Computed values

hexagonal Ru6GaGe in P-6m2, hexagonal | PBEsol (remark: doubtful: the cell and its end members may not have kept one structure) | energy of mixing from Ru3Ge and Ru3Ga in the P63/mmc structure 0.354 meV/atom